DFT results

| compound | space group | system | functional | result |
|---|---|---|---|---|
| intermetallic Co6AlGa | P4/nmm, tetragonal | 2 + 2 superlattice | DFT-PBEsol | density of electronic states g(E) within roughly 0.4 eV on either side of the Fermi level 1.300 states/eV per atom; spin polarization around the Fermi energy -61.48 %; highest spin magnetic moment among all atomic sites 1.579 Bohr magnetons |
| 2H-ScCuO2 | - | - | DFT-PBEsol | formation energy from the elements -2.44 eV atom⁻¹ |